DFT results

We ran r²SCAN+rVV10//rev-vdW-DF2 on the reaction Ru(CH2CHCHCH2)(PhEt)* → Ru(CH2CHCHCH2)* + PhEt* on Ru(0001) precovered with 7.5 O per nm² (1.59 nm² cell, PhEt: ethylbenzene) (remark: the same calculation in rev-vdW-DF2 missed its lab check on clean surfaces' barriers; the saddle is mainly another motion than the bond's breaking) and found that its transition-state level on the energy profile, with the gas-phase reactant as zero is -2.77 eV and its ETS(covered) − ETS(clean), both relative to the gas phase is 1.04 eV.
We ran RPBE//rev-vdW-DF2 on the transfer of one hydrogen atom from N2H4* to the surface, leaving NH2NH*, on Mo(110) initially covered with 2.3 EtCp groups/nm² (1.75 nm² cell) (remark: any barrier to entering the layer is left out) and found that its transition-state level on the energy profile, with the gas-phase reactant as zero is 0.83 eV.
We ran optB88-vdW//rev-vdW-DF2 on the reaction RhCl(PF3)2* → RhCl(PF3)* + PF3* on Rh(211) precovered with 7.9 NH per nm² (1.78 nm² cell) (remark: the same calculation in rev-vdW-DF2 missed its lab check on clean surfaces' barriers; the saddle has no imaginary mode on a rigid slab) and found that its transition-state level on the energy profile, with the gas-phase reactant as zero is -2.56 eV.
When the elementary step Zn(C2H5)2* → Zn(C2H5)* + C2H5* on Ir(111) at an Cl precoverage of 6.8 nm⁻² (1.03 nm² cell) is calculated with RPBE//rev-vdW-DF2 (remark: the saddle is mainly another motion than the bond's breaking), the transition-state level on the energy profile, with the gas-phase reactant as zero is 0.53 eV and the ETS(covered) − ETS(clean), both relative to the gas phase is 0.54 eV.